{"compound": "PW", "space_group": "P-6m2", "method": "r2SCAN", "net magnetic moment [μB/atom]": 0.00}
{"compound": "Br2ITl", "space_group": "R-3m", "method": "r2SCAN+rVV10", "net magnetic moment [μB/atom]": 0.00}
{"compound": "Br4MgSb2Sn", "space_group": "P3m1", "method": "HSE06+D3", "volume [Å³/atom]": 30.2}
{"compound": "GaLiO4Zn2", "space_group": "Pmn2_1", "method": "a calculation of effective masses (r2SCAN on HSE06's structure, without spin-orbit coupling)", "hole mass in the lightest direction [mₑ]": 1.31, "hole mass in the heaviest direction [mₑ]": 3.49, "holes' distance to the next band at their edge [eV]": 0.06, "electrons' least distance to the next band, among the states near their edge [eV]": 3.83, "holes' least distance to the next band, among the states near their edge [eV]": 0.00}